Computed values

We ran r2SCAN on the (100) surface of Ti5In2Sb in I4/mmm (4.1 Å film) and found that its surface energy σ is 1.44 J/m^2. We ran HSE03 on Ca2MgO3(001) in Immm (9.8 Å thin film) and found that its computed Eg^dir is 2.899 eV.